Computed values

formula & space group & case & theory & remark & substitution energy [eV] \\
\hline
CoAuSn6 & R-3 & Fe substituting for Co, 1 in 4 & HSE06 & - & 0.25 \\
tetragonal MnPd6Ni & P4/mmm & Pd-site Ag (AgPd) (next to 2 Mn, 2 Ni and 8 Pd), substitution level 1/24 & r2SCAN & doubtful: the cells may be in different spin or electronic states, so their differences needn't come from the stated change & 0.04 \\
tetragonal MgCu2SnTe4 & I-42m & Sn-site Bi (BiSn), substitution level 1/4 & r2SCAN+SOC & - & 0.88 \\
scheelite-type LuVO4 & - & Lu-site Ti (Ti_Lu), substitution level 1/4 & r2SCAN+D3(BJ) & - & 3.25 \\